{"compound": "P42/mnm phase of SnO2 containing 1.1×10²¹ manganese atoms per cm³ in place of 4.17% of its tin atoms", "system": "periodically repeated neutral dopants, lattice constants fixed at the undoped r2SCAN values, no SOC", "method": "r2SCAN", "remark": "not checked against measurements", "mean energy of the majority-spin Mn d level in the conduction band (above the valence band edge) [eV]": 2.21, "bottom of the majority-spin Mn d level in the conduction band (above the valence band edge) [eV]": 2.14, "top of the majority-spin Mn d level in the conduction band (above the valence band edge) [eV]": 2.26, "filling of the majority-spin Mn d level in the conduction band [%]": 0.0, "share on Mn of the majority-spin Mn d level in the conduction band [%]": 57}